Task: estimate the DFT-r2SCAN result for the metal atom (of those within 4 Å) whose 1s level changes most at an O vacancy (charge +2) in amorphous ternary oxide containing indium and gallium in a mole ratio of 1 to 1 (remark: such values missed their lab check; a learned potential made the glass; some sites include a lasting rearrangement of the glass).
Answer: size of the quadrupole coupling C_Q of ⁷¹Ga (mean over 6 sites where that is Ga) 18.2 MHz, size of the quadrupole coupling C_Q of ⁷¹Ga (lowest of 6 sites where that is Ga) 7.8 MHz, size of the quadrupole coupling C_Q of ⁷¹Ga (highest of 6 sites where that is Ga) 25.4 MHz and scatter (1σ) of the size of the quadrupole coupling C_Q of ⁷¹Ga (over 6 sites where that is Ga) 8.0 MHz